| Crystal | Case | Functional | Remark | Result |
|---|---|---|---|---|
| amorphous Si3N4 with 4.3 NH2 and 4.3 NH per nm² | reaction N-H* + MoOF4 → N-MoOF3* + HF, 1.16 nm² cell, gas at 10 Pa | transition-state theory on optB88-vdW//r2SCAN+rVV10 | not checked against measurements; its edge-sharing tetrahedra may be unusually reactive; one patch of a glass that a learned potential made; the slab has a lower form; with estimated vibrations | Ea for desorption of the gaseous product (Arrhenius, 250 °C) 0.47 eV; log10[k_des(product) (s⁻¹)] at 250 °C 9.8 |
| methylated amorphous SiO2 with 2.8 Si-CH3/nm² and 1.4 OH/nm² (model of SiOCH) | reaction O-H* + MoO2Br2 → O-MoO2Br* + HBr, cell footprint 1.45 nm², gas pressure set to 10 Pa | transition-state theory on ωB97M-V//r2SCAN+rVV10 | not checked against measurements; one patch of a glass that a learned potential made; the slab may have a lower form | Ea for desorption of the gaseous product (Arrhenius, 250 °C) 0.23 eV; log10[k_des(product) (s⁻¹)] at 250 °C 12.5 |
| amorphous Al2O3 with 7.2 OH/nm² | reaction O-H* + HfCpCl3 → O-Hf(C5H5)Cl2* + HCl (HfCpCl3 = trichloro(cyclopentadienyl)hafnium), cell footprint 1.11 nm², gas pressure set to 10 Pa | transition-state theory on r2SCAN+rVV10 | not checked against measurements; one patch of a glass that a learned potential made; other bonds change too; the slab has a lower form; with estimated vibrations | Ea for desorption of the gaseous product (Arrhenius, 250 °C) 0.52 eV; log10 of the attempt frequency for desorption of the volatile product in s⁻¹ at 250 °C 15.3; log10[k_des(product) (s⁻¹)] at 250 °C 10.3 |
| amorphous HfO2 with 6.7 OH/nm² | reaction [C6H6N]* + Hf(MeCp)2Me2 → Me* + [C6H6N]Hf(MeCp)2Me (Hf(MeCp)2Me2 = dimethylbis(methylcyclopentadienyl)hafnium) at a full inhibitor layer of aniline (bound by aniline + OH* → C6H6N* + H2O; 4.2 per nm²), cell footprint 1.19 nm², gas pressure set to 10 Pa | transition-state theory on optB88-vdW//r2SCAN+rVV10 | not checked against measurements; one patch of a glass that a learned potential made; with estimated vibrations | Ea for desorption of the gaseous product (Arrhenius, 250 °C) 1.43 eV; log10[k_des(product) (s⁻¹)] at 250 °C 6.1 |